| Formula | Space group | System | lab value | Method | Remark | Computed electronic band gap [eV] |
|---|---|---|---|---|---|---|
| SrCuF4 | I4/mcm, No. 140 | - | - | LDA | - | 0.7 |
| HfTe | P-6m2, No. 187 | P = 4 GPa | - | HSE06 | - | 0.0 |
| In3Al2P4Sb | R3m, No. 160 | (0001) biaxial strain, ε = +4.5% | - | HSE06 | - | 0.3 |
| MnAl2Te4 | I-42m, No. 121 | +2.25% shear, axes [001] and [110] | - | PBEsol+DMFT | - | 1.6 |
| Ag2PtPd | P4/mmm, No. 123 | - | - | HSE06 | - | 0.0 |
| ScSn2NbO6 | Amm2, No. 38 | - | - | HSE06 | - | 3.2 |
| AuTlBr4 | C2/m, No. 12 | - | - | TASK | - | 1.3 |
| CuPt-type InGaP2 | - | +3% (10-10) biaxial strain, out-of-plane dimension fixed | unstrained InGaP2 (CuPt-ordered, R3m): band gap = 1.8 eV (298 K, approximate, spontaneously ordered sample) | PBEsol+D3(BJ) | - | 0.3 |
| Mg2Si | Fm-3m | +2% biaxial strain in the (111) plane | unstrained Mg2Si (cubic, Fm-3m): band gap = 0.77 eV | r²SCAN | - | 0.3 |
| Sc4RhIn | P4/mmm | on the lattice of Hf4RhIn | - | r²SCAN | - | 0.0 |
| SrAlPt2Ga4 | Amm2, No. 38 | - | - | TPSS | - | 0.0 |
| In2AlGaSe6 | P1, No. 1 | - | - | MGGAC | - | 2.2 |
| CsRbThSnS4 | P2/m, No. 10 | - | - | mBEEF | - | 2.1 |
| HfPdAgAl | F-43m, No. 216 | - | - | vdW-DF-cx | - | 0.0 |
| ilmenite-type MgSnO3 | R-3 | - | MgSnO3 (phase not stated): optical gap = 3.38 eV (film, direct allowed, spray-deposited from 1:1 Mg:Sn solution, annealed at 500 C, Tauc plot) | HSE06 | - | 4.6 |
| Zn2Cd3SSe4 | Imm2 | -0.75% biaxial strain in the (001) plane | - | r²SCAN | - | 1.3 |
| TiRuTe | F-43m, No. 216 | in the TiFeTe lattice | - | HSE06 | - | 1.7 |
| PbGe5Si2 | Pmm2, No. 25 | - | - | HSE06 | doubtful | 0.4 |
| SrZrAs2O8 | C2/m, No. 12 | P = 12 GPa | - | revPBE0 | - | 6.4 |
| RbNaHgF6 | P312, No. 149 | in the CsNaHgF6 lattice | - | HISS+SOC | doubtful | 1.5 |
| TiRuRhGe | F-43m | on the lattice of MnRuRhGe | - | vdW-DF2 | - | 0.0 |
| Ag2CuAuSb2 | P-4m2, No. 115 | - | - | HSE06 | - | 0.0 |
| AuBO2 | Fmmm, No. 69 | - | - | HSE12s | - | 2.6 |
| 4H-zinc sulfide | - | P = 2.5 GPa | ZnS (4H, P63mc) at ambient pressure: band gap = 3.85 eV | BLYP+D3 | - | 2.6 |